DFT results

formula & space group & functional & volume [Å³ per atom] \\
\hline
RuAsSe & P21/c & r²SCAN & 17.7 \\